CdI2-type TiTe2; r2SCAN+D3(BJ); lattice parameter a: 3.776 Å; unit-cell edge length c: 6.558 Å; mass per unit volume: 6.213 g/cm3; average nearest-neighbor distance ⟨dNN⟩: 2.761 Å; minimum first-shell distance around Te: 2.761 Å; maximum first-shell Te–neighbour separation r_max: 2.761 Å [expt.: a = 3.76 Å (hexagonal), density = 6.26 g/cm³ (CdI2 type, X-ray diffraction)]
monoclinic Ba2Au2Zn (space group C2/m, no. 12), -1.6% biaxial strain in the (001) plane; DFT (r2SCAN); lattice parameter a: 11.96 Å; lattice constant b: 4.498 Å; unit-cell edge length c: 12.43 Å; mass per unit volume: 8.082 g/cm3; average nearest-neighbor distance ⟨dNN⟩: 2.945 Å; minimum first-shell distance around Ba: 3.391 Å